Calculated properties

r2SCAN+rVV10 run on V2S [P4/nmm] finished: bare conduction-electron plasma energy Ep = 2.32 eV, unscreened plasma energy (minimum over polarisation directions) = 1.33 eV, lowest volume plasmon energy Ep = 22.46 eV, solar absorptivity of the opaque material = 43 %, daylight transmittance of a 10 nm film = 25 %, bandwidth of hyperbolic dispersion = 0.00 eV
DFT-r2SCAN run on HfNb2Zn [P4/mmm] finished: bare conduction-electron plasma energy Ep = 4.45 eV, lowest volume plasmon energy Ep = 18.02 eV, plasmonic FOM (−Re ε/Im ε) at 633 nm = 0.12, solar absorptivity of the opaque material = 37 %, daylight transmittance of a 10 nm film = 19 %, bandwidth of hyperbolic dispersion = 0.00 eV